{"formula": "Ge", "sg": "Fd-3m, no. 227", "case": "shear plane (001), shear direction [110], remaining stresses zero", "xc": "GGA-PBEsol", "remark": "the same calculation in r2SCAN missed its lab check", "ideal shear strength (first peak of the true stress) [GPa]": 9.13}
{"formula": "gaseous AsH2(OMe)", "case": "name: methoxyarsine", "xc": "ωB97M-V without VV10//ωB97X-D3(BJ)", "dipole moment [D]": 1.33}
{"formula": "amorphous Ga-Zn mixed oxide with a molar Ga-to-Zn ratio of 2:1", "case": "O atom (bonded to 2 Ga and 2 Zn; 2.68 Å from the defect) at interstitial H (charge -1; as a hydroxyl; nearest metals Zn at 2.4 Å, Zn at 2.5 Å, Zn at 2.6 Å, Zn at 2.8 Å and Ga at 2.8 Å)", "xc": "r²SCAN", "remark": "such values missed their lab check; a learned potential made the glass; metals trap two of the electrons, and in HSE06 such forms are almost never as stable as charge +1; includes a lasting rearrangement of the glass", "quadrupole coupling C_Q of ¹⁷O [MHz]": -3.72, "field-gradient asymmetry η": 0.47}
{"formula": "wurtzite AlN co-doped with Ca (16.7% of cation sites) and Zr (16.7% of cation sites)", "case": "(0001) film, 0% epitaxial strain, one Al32Ca8Zr8N48 SQS supercell", "xc": "GGA-PBEsol", "remark": "not checked against measurements", "longitudinal sound speed along c at open circuit [km/s]": 7.92}
{"formula": "amorphous Ga-Zn mixed oxide with a molar Ga-to-Zn ratio of 1:5", "case": "Zn atom (bonded to 4 O; 3.90 Å from the defect) at an O vacancy (charge +2; the missing O was bonded to 4 Zn; nearest metals Zn at 2.4 Å, Zn at 2.5 Å, Zn at 2.5 Å, Zn at 2.7 Å and Zn at 3.6 Å)", "xc": "LAK on r2SCAN geometries", "remark": "such values missed their lab check; a learned potential made the glass; the sign means little, as η is near 1", "quadrupole coupling C_Q of ⁶⁷Zn [MHz]": 38.6}
{"formula": "CHCHC adsorbed on Al-terminated θ-CuAl2(001)", "xc": "r2SCAN+rVV10//rev-vdW-DF2", "remark": "the same calculation in rev-vdW-DF2 missed its lab check", "formation energy (against CH4(g) and H2(g)) [eV]": 4.22}
{"formula": "the reactant complex of the gas-phase ligand exchange SiHCl3 + Al(C2H5)3 → SiHCl2CH2CH3 + Al(C2H5)2Cl", "case": "singlet", "xc": "ωB97X-D3(BJ)", "entropy at 298 K and 1 bar relative to the separated reactants [J/(mol K)]": -165.6, "total Hirshfeld charge on the first reactant's atoms [e]": 0.19}
{"formula": "BuOH adsorbed on amorphous Al2O3 with 7.2 OH per nm²", "case": "undissociated, 0.90 molecules/nm²", "xc": "ωB97M-V//r2SCAN+rVV10", "remark": "not checked against measurements; one small patch, and a learned potential made the glass; the surface is metastable, as it has a lower form", "adsorption energy (negative if bound) [eV]": -1.36}
{"formula": "5-atom Au nanocluster on adsorbate-free beta-Si3N4(0001)", "case": "adsorption only, no surface reaction", "xc": "GGA-PBEsol", "remark": "the same calculation in r2SCAN+rVV10 missed its lab check; the surface is metastable, as it has a lower form; the flat form isn't level", "energy of the heaped or upright form less the flat-lying form [eV]": -0.02}
{"formula": "famatinite Cu3SbS4", "sg": "I-42m", "case": "r2SCAN structure", "xc": "r2SCAN + spin-orbit coupling", "remark": "it has a gap, or nearly one, in some functional, so may be no metal", "product ρλ of resistivity and mean free path (constant mean free path, along a) [×10⁻¹⁶ Ω m²]": 123, "product ρλ of resistivity and mean free path (constant mean free path, along c) [×10⁻¹⁶ Ω m²]": 152, "product ρλ of resistivity and mean free path (constant mean free path, from the conductivity's mean over directions) [×10⁻¹⁶ Ω m²]": 131}
{"formula": "a-SiO2 (4.1 Si-CH3/nm²)", "case": "etch step (*O)3Si(CH3) + HF(g) → (*O)3SiF + CH4(g) (HF replacing CH3), scission of the 1.84 Å bond at the Si with starting bonds Si-O 1.61, 1.64, 1.66 Å and Si-C 1.84 Å, in-plane cell area 1.45 nm²", "xc": "transition-state theory on HSE06-D3(BJ)//r2SCAN+rVV10", "remark": "r2SCAN+rVV10 missed its lab check on barriers; may include the release of crowding strain; one patch of a glass that a learned potential made; one site of one small amorphous model", "log10 of the rate of crossing the barrier in s⁻¹ (from the gas at 1 Torr, per free site, 25 °C)": -25.7, "log10 of the rate of crossing the barrier in s⁻¹ (from the gas at 1 Torr, per free site, 250 °C)": -13.6, "log10 of the rate of crossing the barrier in s⁻¹ (from the gas at 1 Torr, per free site, 600 °C)": -7.2, "log10 of the rate constant of crossing the barrier in s⁻¹ (from the adsorbed state, 25 °C)": -22.6, "log10 of the rate constant of crossing the barrier in s⁻¹ (from the adsorbed state, 250 °C)": -8.0, "log10 of the rate constant of crossing the barrier in s⁻¹ (from the adsorbed state, 600 °C)": -0.2}
{"formula": "gas-phase electron-impact dissociative ionization CH2(SiH3)2 + e⁻ → SiH3⁺ + CH2SiH3 + 2e⁻", "case": "parent molecule: 1,3-disilapropane", "xc": "PBE0-D3(BJ)//ωB97X-D3(BJ)", "remark": "not checked against measurements", "thermochemical threshold energy at 0 K [eV]": 11.82}
{"formula": "Zn,Mo-codoped polar orthorhombic ZrO2 (Pca2₁) with 3.12% Zn and 3.12% Mo on the cation sites", "case": "mechanically free, single Zr30ZnMoO64 SQS, monodomain, long axis as 1, polarization as 3, sign of P taken from the fluorite reference", "xc": "LDA", "remark": "not checked against measurements", "piezoelectric constant e33 [C/m²]": -1.88, "piezoelectric constant e31 [C/m²]": -1.68, "piezoelectric constant e32 [C/m²]": -1.87, "piezoelectric constant e15 [C/m²]": -0.22, "piezoelectric constant e24 [C/m²]": 0.76}
{"formula": "HBr on Si-terminated C54-TiSi2(111)", "xc": "rev-vdW-DF2", "remark": "this method missed its lab check on binding energies", "harmonic free energy of adsorption at 10 Pa (200 °C) [eV]": 0.75, "harmonic free energy of adsorption at 10 Pa (300 °C) [eV]": 0.95, "harmonic free energy of adsorption at 10 Pa (400 °C) [eV]": 1.15}
{"formula": "2×2 Ga adatom structure of clean GaN(000-1)", "case": "reaction GeH4(g) → GeH3* + H* (dissociative adsorption; GeH3 goes to the Ga adatom and H to the N rest atom) at an adatom and the nearest rest atom (bare Ga and bare N), 1.05 nm² slab cell", "xc": "RPBE//r2SCAN+rVV10", "remark": "not checked against measurements", "adsorption energy before reaction (negative if bound) [eV]": 0.02, "reaction energy (from the separated reactants to the product) [eV]": -2.79}
{"formula": "bare amorphous InGaZnO4", "case": "C atom (bonded to 3 H and Si; one of 3 alike) of intact adsorbed SiMe3(NMe2), coverage 0.86 per nm²", "xc": "r2SCAN on r2SCAN+rVV10 geometries", "remark": "one small patch, and a learned potential made the glass", "Bader charge of C (ground state) [e]": -0.80, "Bader charge of C (with the core hole, counting its charge) [e]": -1.43, "adsorbate's gain of Bader electrons with the core hole (which overstates the charge transfer)": 0.09, "range of the initial-state C 1s shifts over the like atoms (highest less lowest) [eV]": 0.28}
{"formula": "polar o-ZrO2 with 6.25% of the cations replaced by Lu and 1.56% of the O sites left vacant as compensation", "case": "film orientation (111), biaxial strain 0%, alloy model: one Zr30Lu2O63 SQS, domain state: single, tensor axes: 1 = long axis, 3 = P direction from the fluorite reference", "xc": "r2SCAN+rVV10", "remark": "not checked against measurements", "elastic constant C44 [GPa]": 81, "elastic constant C55 [GPa]": 79, "elastic constant C66 [GPa]": 113}
{"formula": "bare amorphous HfO2", "case": "reaction Hf(CF3COO)4* + 4 H* (on O) → Hf vacancy holding 4 H + Hf(CF3COO)4(g) at a top Hf atom (originally bonded to 5 O), 1.19 nm² cell", "xc": "r2SCAN+rVV10", "remark": "not checked against measurements; a state may be metastable; crowded by its periodic images; one patch of a glass that a learned potential made", "desorption energy of the etch product [eV]": 4.45}
{"formula": "NbPbS2", "sg": "P63/mmc, no. 194", "case": "r2SCAN-relaxed structure", "xc": "r2SCAN + Boltzmann transport with a constant mean free path", "remark": "this method missed its lab check; so anisotropic that a polycrystal's value can lie far from the mean", "apparent carrier density from the size of the mean Hall coefficient at 295 K [×10²² cm⁻³]": 0.629, "Hall mobility at 295 K per nm of mean free path [cm²/(V s)]": 4.21}
{"formula": "reaction of HF with Ti(OH)2F–OTi(OH)3 (model compound for TiO2) that cleaves the Ti–O linkage in aqueous solution", "case": "3 additional explicit water molecules, 1 M etchant, pathway in which the metal first binds the incoming group", "xc": "ωB97M-V/SMD//B3LYP-D4", "remark": "this method missed its lab check; includes the metal's uptake of water; the metal may hold too few waters; forms with a further bridge, which can be much lower, were left out", "Gibbs energy of the reactant complex relative to the separated reactants (25 °C) [kJ/mol]": 1.1, "Gibbs energy of the first transition state relative to the separated reactants (Ti-F forms and H transfer, 25 °C) [kJ/mol]": 14.6, "Gibbs energy of the first intermediate relative to the separated reactants (with the bond whole and a new group other than water on the metal, 25 °C) [kJ/mol]": -34.4, "Gibbs energy of the second transition state relative to the separated reactants (H transfer, 25 °C) [kJ/mol]": -3.7, "Gibbs energy of the second intermediate relative to the separated reactants (with the bond whole and a new group other than water on the metal, 25 °C) [kJ/mol]": -10.8, "Gibbs energy of the third transition state relative to the separated reactants (Ti-O breaks, 25 °C) [kJ/mol]": 13.1}
{"formula": "the gas-phase reaction Mo(Me-amd)3 + H2 → MoH(Me-amd)2 + HMe-amd", "case": "Me-amd: N,N'-dimethylacetamidinato", "xc": "ωB97M(2)//PBE0-D3(BJ)", "remark": "not checked against measurements; oxidative addition wasn't searched", "activation enthalpy at 298 K (one step, from separated reactants) [kJ/mol]": 156.2}
{"formula": "added hydrogen atom in amorphous Ta50N32O18", "case": "without quantum tunnelling, averaged across cells", "xc": "r2SCAN + harmonic transition-state theory", "remark": "not checked against measurements; for H in metallic glasses such barriers are mostly above the measured ones; a learned potential made the glass; may be off by several orders of magnitude", "log10 of the diffusivity in m²/s (25 °C)": -27.8, "log10 of the diffusivity in m²/s (100 °C)": -23.5, "log10 of the diffusivity in m²/s (400 °C)": -15.8}
{"formula": "m-phase ZrO2 (P21/c) containing strontium at 3.12% and tantalum at 6.25% of all cations", "case": "fully relaxed, single Zr29Ta2SrO64 SQS", "xc": "r2SCAN+rVV10", "remark": "not checked against measurements", "shortest edge of the pseudocubic cell [Å]": 5.131, "middle edge of the pseudocubic cell [Å]": 5.238, "longest edge of the pseudocubic cell [Å]": 5.284}
{"formula": "gas-phase dissociative ionization e⁻ + YCl2(SMe) → YCl2 + SMe⁺ + 2 e⁻", "xc": "ωB97M-V//ωB97X-D3(BJ)", "remark": "not checked against measurements", "thermochemical threshold energy at 0 K [eV]": 12.96}